[DFT (r2SCAN)] LaPdP (P-6m2): partial DOS of La 5d states at EF per eV and La atom = 0.45, partial DOS of La 4f states at EF per eV and La atom = 0.047, partial DOS of Pd 4d states at EF per eV and Pd atom = 0.050, partial DOS of P 3p states at EF per eV and P atom = 0.091
[DFT (r2SCAN)] ScCu8Ga3 (P3m1): partial DOS of Sc 3d states at EF per eV and Sc atom = 0.43, partial DOS of Cu 3d states at EF per eV and Cu atom = 0.071, partial DOS of Ga 4s states at EF per eV and Ga atom = 0.094, partial DOS of Ga 4p states at EF per eV and Ga atom = 0.24